Calculated properties

Formula; Case; Theory; Remark; Nuclear quadrupole coupling constant C_Q of ¹⁷O [MHz]; Quadrupolar asymmetry
amorphous InGaZnO4 (cooled at 270 K/ps); "O atom (bonded to 1 In, 1 Ga and 1 Zn; 2.83 Å from the defect) at an O vacancy (charge 0; the missing O was bonded to 2 In and 1 Ga; nearest metals Ga at 1.6 Å, In at 1.7 Å, In at 2.5 Å, In at 3.5 Å and In at 3.5 Å)"; r2SCAN meta-GGA; "such values missed their lab check; a learned potential made the glass"; 5.35; 0.36